We ran r²SCAN+rVV10 on BiSeBr [Pnma] and found that its density is 6.84 g/cm³, its energy relative to competing phases is -23 meV atom⁻¹ and its cohesive energy is 2.88 eV atom⁻¹. When it is measured, the density is 6.94 g/cm³ (298 K, X-ray). We ran hybrid DFT (HSE06) on BiScO3 [Pnma] and found that its calculated VBM–CBM gap is 4.02 eV. When LuSnSbO6 [P312] is calculated with a calculation of effective masses (r²SCAN on HSE06's structure, without spin-orbit coupling), the effective hole mass m_h* along the direction of smallest mass is 2.92 m0, the largest principal effective mass of holes is 9.95 m0, the vertical energy spacing from the valence band edge to the next band below is 0.02 eV, the minimum interband spacing to the next-higher band over near-edge electron states is 3.32 eV and the minimum energy spacing between the highest and second-highest valence bands near the band edge is 0.00 eV. We ran isotropic Eliashberg theory in PBEsol on NaBi [P4/mmm] and found that its superconducting T_c within the isotropic approximation to Eliashberg theory is 2.5 K. Experimentally, it has a superconducting temperature of 2.25 K (L1_0).